Computed values

Task: estimate the PBEsol on r²SCAN+rVV10 geometries result for a free-standing (101) film of 4 cation layers cut from polar orthorhombic (Pmn21) HfO2 (indexed on a 3.4 × 5.1 × 3.8 Å cell, bare, faces named by its polarization as cut) (remark: not checked against measurements).
Answer: parent bulk phase energy with the monoclinic (P21/c) bulk set to zero 115.1 meV per cation

Q: What does r²SCAN on r²SCAN+rVV10 geometries give for a free-standing (011) film of 8 cation layers cut from polar orthorhombic (Pca21) ZrO2 (polar axis c, with 1 HF taken up on each face per 38 Å² cell) (remark: not checked against measurements)?
A: The parent bulk phase energy with the monoclinic (P21/c) bulk set to zero is 50.0 meV per cation.